Compound & Symmetry & Case & lab value & Functional & Remark & Result \\
\hline
LaCu2Ga2 & I4/mmm & - & - & DFT (LDA) & - & density of states within about 0.2 eV of the Fermi level 0.589 states/eV per atom \\
Zr2AgZn & P4/mmm & - & - & LDA (VWN) & - & computed band gap 0.0 eV \\
NaGaSe2O8 & C2/m & - & - & DFT-r2SCAN & - & volume 13 Å³/atom \\
3R-ZnIn2S4 & - & - & a = 3.85, c = 37.06 Å (hexagonal cell), density = 4.38 g/cm³ ((III)a layered polytype) & r2SCAN+D3(BJ) & - & lattice constant a 3.874 Å; lattice constant c 36.64 Å; density 4.427 g/cm³; mean distance to the nearest neighbour 2.437 Å \\
Zn2GeSiAs4 & I-4 & - & - & DFT (LDA) & doubtful & mean electron effective mass 0.16 m_e \\
SnHfO3 & P21/m & - & - & DFT-r2SCAN & - & volume 14 Å³/atom \\
BaSr2CaSe4 & P2/m & -1% uniaxial strain along [100] & - & DFT-r2SCAN & without LO-TO splitting & highest zone-center phonon frequency 188 cm-1 \\
Tl2CdPbBr6 & R3 & on the lattice of Tl2SrPbBr6 & - & DFT-r2SCAN & without LO-TO splitting & highest zone-center phonon frequency 145 cm-1 \\